1. a-Ge0.1Sb0.36Te0.54: r2SCAN+rVV10 (remark: a learned potential made the glass) harmonic specific heat at 100 K 0.173 J/(g K), harmonic specific heat at 150 K 0.191 J/(g K), harmonic specific heat at 200 K 0.198 J/(g K), harmonic specific heat at 250 K 0.201 J/(g K), harmonic specific heat at 300 K 0.203 J/(g K), harmonic specific heat at 400 K 0.205 J/(g K)
2. amorphous Ti59Zr24Co17: r2SCAN meta-GGA (remark: a learned potential made the glass) harmonic specific heat at 500 K 0.405 J/(g K), harmonic specific heat at 600 K 0.408 J/(g K)
3. amorphous W80Mo20: r2SCAN meta-GGA (remark: a learned potential made the glass; some cells are partly ordered) harmonic specific heat at 500 K 0.148 J/(g K), harmonic specific heat at 600 K 0.148 J/(g K)
4. amorphous FeSiBP (atomic ratio Fe:Si:B:P = 67:10:5:18): r2SCAN meta-GGA (remark: a learned potential made the glass) harmonic specific heat at 500 K 0.513 J/(g K), harmonic specific heat at 600 K 0.520 J/(g K)
5. amorphous Sn50In30Ge20 oxide: r2SCAN+rVV10 (remark: a learned potential made the glass) harmonic specific heat at 500 K 0.458 J/(g K), harmonic specific heat at 600 K 0.474 J/(g K)
6. a-Ge0.26Sb0.43Te0.31: r2SCAN+rVV10 (remark: a learned potential made the glass) harmonic specific heat at 500 K 0.223 J/(g K), harmonic specific heat at 600 K 0.223 J/(g K)
7. Ni0.69La0.25P0.06 metallic glass: r2SCAN meta-GGA (remark: a learned potential made the glass) harmonic specific heat at 500 K 0.317 J/(g K), harmonic specific heat at 600 K 0.319 J/(g K)
8. amorphous Al86Mg14 oxide: r2SCAN+rVV10 (remark: a learned potential made the glass) harmonic specific heat at 500 K 1.02 J/(g K), harmonic specific heat at 600 K 1.08 J/(g K)
9. Co0.61Fe0.23P0.16 metallic glass: r2SCAN meta-GGA (remark: a learned potential made the glass) harmonic specific heat at 500 K 0.448 J/(g K), harmonic specific heat at 600 K 0.453 J/(g K)
10. Co0.77Ta0.16B0.07 metallic glass: r2SCAN meta-GGA (remark: a learned potential made the glass) harmonic specific heat at 100 K 0.181 J/(g K), harmonic specific heat at 150 K 0.240 J/(g K), harmonic specific heat at 200 K 0.272 J/(g K), harmonic specific heat at 250 K 0.290 J/(g K), harmonic specific heat at 300 K 0.301 J/(g K), harmonic specific heat at 400 K 0.314 J/(g K)
11. Co0.75B0.19C0.06 metallic glass: r2SCAN meta-GGA (remark: a learned potential made the glass) harmonic specific heat at 100 K 0.223 J/(g K), harmonic specific heat at 150 K 0.319 J/(g K), harmonic specific heat at 200 K 0.380 J/(g K), harmonic specific heat at 250 K 0.420 J/(g K), harmonic specific heat at 300 K 0.447 J/(g K), harmonic specific heat at 400 K 0.479 J/(g K)
12. a-La0.53Ti0.33Si0.14O1.735: r2SCAN+rVV10 (remark: a learned potential made the glass) harmonic specific heat at 500 K 0.501 J/(g K), harmonic specific heat at 600 K 0.517 J/(g K)
13. a-Nb0.58Si0.35Ti0.07O2.29: r2SCAN+rVV10 (remark: a learned potential made the glass) harmonic specific heat at 100 K 0.216 J/(g K), harmonic specific heat at 150 K 0.328 J/(g K), harmonic specific heat at 200 K 0.418 J/(g K), harmonic specific heat at 250 K 0.488 J/(g K), harmonic specific heat at 300 K 0.543 J/(g K), harmonic specific heat at 400 K 0.621 J/(g K)
14. Co0.79Si0.05B0.16 metallic glass: r2SCAN meta-GGA (remark: a learned potential made the glass) harmonic specific heat at 500 K 0.476 J/(g K), harmonic specific heat at 600 K 0.484 J/(g K)
15. amorphous hafnium silicon oxynitride (Si/(Hf+Si) = 0.38, N/(N+O) = 0.5): r2SCAN+rVV10 (remark: a learned potential made the glass) harmonic specific heat at 100 K 0.121 J/(g K), harmonic specific heat at 150 K 0.181 J/(g K), harmonic specific heat at 200 K 0.231 J/(g K), harmonic specific heat at 250 K 0.272 J/(g K), harmonic specific heat at 300 K 0.304 J/(g K), harmonic specific heat at 400 K 0.349 J/(g K)
16. Co0.61Ga0.2Zr0.19 metallic glass: r2SCAN meta-GGA (remark: a learned potential made the glass) harmonic specific heat at 500 K 0.361 J/(g K), harmonic specific heat at 600 K 0.364 J/(g K)
17. a-Al0.57Si0.25Mg0.18O1.535: r2SCAN+rVV10 (remark: a learned potential made the glass) harmonic specific heat at 100 K 0.244 J/(g K), harmonic specific heat at 150 K 0.418 J/(g K), harmonic specific heat at 200 K 0.568 J/(g K), harmonic specific heat at 250 K 0.691 J/(g K), harmonic specific heat at 300 K 0.789 J/(g K), harmonic specific heat at 400 K 0.928 J/(g K)
18. a-Si0.63B0.19P0.1La0.08O1.915: r2SCAN+rVV10 (remark: a learned potential made the glass) harmonic specific heat at 500 K 0.873 J/(g K), harmonic specific heat at 600 K 0.933 J/(g K)
19. a-In0.5Hf0.3Ga0.2O1.65: r2SCAN+rVV10 (remark: a learned potential made the glass) harmonic specific heat at 500 K 0.394 J/(g K), harmonic specific heat at 600 K 0.406 J/(g K)
20. amorphous Fe74P18B8: r2SCAN meta-GGA (remark: a learned potential made the glass) harmonic specific heat at 500 K 0.498 J/(g K), harmonic specific heat at 600 K 0.505 J/(g K)
21. a-Si–C (31 at.% Si and 69 at.% C, density 2.896 g/cm³): r2SCAN+rVV10 (remark: a learned potential made the glass) harmonic specific heat at 500 K 1.07 J/(g K), harmonic specific heat at 600 K 1.16 J/(g K)
22. a-Si0.61Sr0.2Al0.19O1.705: r2SCAN+rVV10 (remark: a learned potential made the glass) harmonic specific heat at 500 K 0.815 J/(g K), harmonic specific heat at 600 K 0.862 J/(g K)
23. amorphous Sn58In24Mg18 oxide: r2SCAN+rVV10 (remark: a learned potential made the glass) harmonic specific heat at 500 K 0.472 J/(g K), harmonic specific heat at 600 K 0.487 J/(g K)
24. a-Ge0.13Si0.32Te0.55: r2SCAN+rVV10 (remark: a learned potential made the glass) harmonic specific heat at 100 K 0.181 J/(g K), harmonic specific heat at 150 K 0.217 J/(g K), harmonic specific heat at 200 K 0.238 J/(g K), harmonic specific heat at 250 K 0.251 J/(g K), harmonic specific heat at 300 K 0.259 J/(g K), harmonic specific heat at 400 K 0.268 J/(g K)